Simulation summary

| Formula | Symmetry | System | Method | Remark | Result |
|---|---|---|---|---|---|
| patronite vanadium tetrasulfide | - | - | Boltzmann equation in r2SCAN+rVV10 | - | off-diagonal fraction κOD/κL at 300 K (BTE, r2SCAN) 2.86 %; mean relative phonon linewidth at 300 K (BTE, r2SCAN) 1.10 % |
| C4Lu3Ni | Immm, #71 | spin-orbit: if heavy | the Boltzmann equation for a metal (on r2SCAN's electron-phonon coupling, with PBEsol's spin-orbit correction) | - | resistivity due to phonon scattering at 300 K, calculated with the r2SCAN functional and any correction for spin-orbit interaction 43.95 μΩ cm; ρph(300 K) along the most conductive axis 26.28 μΩ cm; maximum-to-minimum directional resistivity ratio 3.98; r2SCAN electron mean free path at 300 K, including any spin-orbit correction 7.3 nm; electron transport relaxation time τtr at 300 K (Drude model, r2SCAN, incl. any SOC correction) 15.0 fs; line resistivity at 8 nm linewidth and 300 K (square cross-section, r2SCAN with any spin-orbit coupling correction) 35.0 μΩ cm |
| Ir2LaOs2Si4Sr | C222, #21 | - | r2SCAN | - | V/N 17.9 Å³ per atom |
| BiGeTe3 | R-3, #148 | temperature: 900, bands: hse06, carriers: holes, doping: 19 | strained cells' stresses (r2SCAN+rVV10) | - | longitudinal modulus used as AMSET input 43 GPa |
| BIrNa3 | P4/nmm, #129 | - | r2SCAN | - | ΔEf -0.16 eV/atom |
| Ni13O14 | R-3, #148 | double counting: following, bands: r2scan, kelvin: 600 | r2SCAN+DMFT at 600 K, paramagnetic, with an assumed rate for phonons | - | ρ_DMFT(600 K) 354 μΩ cm; DMFT Seebeck coefficient at 600 K 57 μV K⁻¹ |
| Be7GeN6 (111) surface | C222, #21 | - | r2SCAN | may be polar | surface formation energy 1.89 J m-2 |
| AlCoO3 (01-12) surface | R-3, #148 | nonmagnetic calculation | r2SCAN | - | E_vac − E_VBM 5.74 eV |
| Dy2Ni2Pb | P4/mbm | - | phonons alone in r2SCAN, at 300 K | - | electronic mean free path ℓ at T = 300 K calculated with r²SCAN 5.8 nm |
| LaLi3Nb2O12Ti2 | R3, #146 | - | r2SCAN | - | ΔEf -3.05 eV/atom |
| NTaZr | P4/nmm, #129 | - | the Boltzmann equation for a metal (on r2SCAN's electron-phonon coupling, with PBEsol's spin-orbit correction) | - | r2SCAN electron mean free path at 300 K, including any spin-orbit correction 6.5 nm; resistivity due to phonon scattering at 300 K, calculated with the r2SCAN functional and any correction for spin-orbit interaction 22.22 μΩ cm; line resistivity at 8 nm linewidth and 300 K (square cross-section, r2SCAN with any spin-orbit coupling correction) 33.4 μΩ cm; Drude scattering time τ at 300 K 8.5 fs; ρ_max/ρ_min over directions (r2SCAN, SOC-corrected where applicable) 1.52; electrical resistivity due to phonon scattering at 300 K in the direction of highest conductivity (r²SCAN plus any spin-orbit coupling correction) 19.67 μΩ cm |
| SrPr3Te4 | Pm-3m | - | r2SCAN | - | ΔEf -1.75 eV/atom |